## Hf₀.₉Sc₀.₁O₁.₉₅/4H-SiC insulator-semiconductor interface
r2SCAN with hybrid band edges results
remark: a learned potential made the glass; this method failed a lab check: barrier for electrons
conduction band discontinuity (Hf₀.₉Sc₀.₁O₁.₉₅ minus 4H-SiC): 0.851 eV

## film of Au₃Cu on InAlP₂(001)
r2SCAN with HSE06 band edges results
remark: this method failed its lab check
electron Schottky barrier: 1.23 eV
hole Schottky barrier: 1.00 eV